When ScS2 in Immm, no. 71 is calculated with GGA-PBE, the cell volume per atom is 20 A^3/atom. We ran GGA-PBE on SrY4In5 in P4/mmm, no. 123 and found that its cell volume per atom is 28 A^3/atom.